a-InGaZnO4 at a low density of 4.75 g/cm³, Zn atom (bonded to 3 O; 3.86 Å from the defect) at an O vacancy (charge 0; the missing O was bonded to 1 In, 1 Ga and 1 Zn; nearest metals In at 1.5 Å, Zn at 1.7 Å, Ga at 2.7 Å, Zn at 2.9 Å and Zn at 3.5 Å) by LAK on r2SCAN geometries (remark: such values missed their lab check; a learned potential made the glass; includes a lasting rearrangement of the glass) → quadrupole coupling C_Q of ⁶⁷Zn 58.7 MHz
non-crystalline In–Ga–Zn oxide with [In]:[Ga]:[Zn] = 1:2:1, Zn atom (neighbours O at 1.91, 1.92, 2.04 and 2.39 Å; nearest metal Zn at 2.97 Å; 2.15 Å from the defect) at an O vacancy (charge +2; the missing O was bonded to 1 In, 1 Ga and 1 Zn; nearest metals Zn at 2.1 Å, Ga at 2.7 Å, In at 2.9 Å, Zn at 3.4 Å and Ga at 3.5 Å) by HSE06 on r2SCAN geometries (remark: such values missed their lab check; a learned potential made the glass; includes a lasting rearrangement of the glass) → quadrupole coupling C_Q of ⁶⁷Zn 32.1 MHz, field-gradient asymmetry η 0.56